DFT results

Crystal, Symmetry, System, Theory, Result
NiCoSi2, P4/mmm, -, vdW-DF, density of states within about 0.2 eV of the Fermi level 0.617 states/eV per atom; mean Fermi velocity 3.793 10⁵ m/s
AlCu, Pmmn, keeping the PtCu lattice, DFT-r2SCAN, "density of states within about 0.2 eV of the Fermi level 0.243 states/eV per atom; mean Fermi velocity 9.059 10⁵ m/s; Drude plasma energy (mean over directions) 6.796 eV; resistivity times mean free path, ρλ (mean over directions) 11.02 10⁻¹⁶ Ω m²"
RhO2, P42/mnm, -, DFT-PBEsol, density of states within about 0.2 eV of the Fermi level 0.602 states/eV per atom
B2 BePd, Pm-3m, -, WC, density of states within about 0.2 eV of the Fermi level 0.402 states/eV per atom; mean Fermi velocity 6.028 10⁵ m/s
rutile-type ruthenium dioxide, -, -, DFT-PBEsol, density of states within about 0.2 eV of the Fermi level 0.564 states/eV per atom
Li3In2, R-3m, +4.5% [1-100]/[0001] shear strain, DFT-PBEsol, "density of states within about 0.2 eV of the Fermi level 0.209 states/eV per atom; Drude plasma energy (mean over directions) 5.479 eV; resistivity times mean free path, ρλ (mean over directions) 16.42 10⁻¹⁶ Ω m²; energy relative to the unstrained cell 2.251 meV/atom; shear stress 0.899 GPa"
kotulskite (PdTe), P63/mmc, -, PBEsol+SOC, density of states within about 0.2 eV of the Fermi level 0.503 states/eV per atom; mean Fermi velocity 5.467 10⁵ m/s
fcc iridium, -, -, DFT-PBE, density of states within about 0.2 eV of the Fermi level 0.936 states/eV per atom; mean Fermi velocity 7.745 10⁵ m/s
rubidium, Im-3m, -, DFT-PBEsol, density of states within about 0.2 eV of the Fermi level 0.892 states/eV per atom; mean Fermi velocity 7.308 10⁵ m/s
ScNi2Si2, I4/mmm, -, WC, density of states within about 0.2 eV of the Fermi level 0.701 states/eV per atom
IrCuIn2, P4/mmm, -, DFT-PBEsol, "density of states within about 0.2 eV of the Fermi level 0.528 states/eV per atom; mean Fermi velocity 4.397 10⁵ m/s; Drude plasma energy (mean over directions) 4.763 eV; Drude plasma energy (in the basal plane) 4.813 eV; Drude plasma energy (along c) 4.662 eV; resistivity times mean free path, ρλ (mean over directions) 12.65 10⁻¹⁶ Ω m²"
BV2, P-3m1, -, DFT-r2SCAN, "density of states within about 0.2 eV of the Fermi level 0.685 states/eV per atom; mean Fermi velocity 3.381 10⁵ m/s; Drude plasma energy (mean over directions) 4.481 eV; Drude plasma energy (in the basal plane) 4.974 eV; Drude plasma energy (along c) 3.281 eV; resistivity times mean free path, ρλ (mean over directions) 9.036 10⁻¹⁶ Ω m²"